First-principles data

According to DFT-r2SCAN, La4Co5Ir (C2/m) has an atomic volume of 20.1 Å³/atom.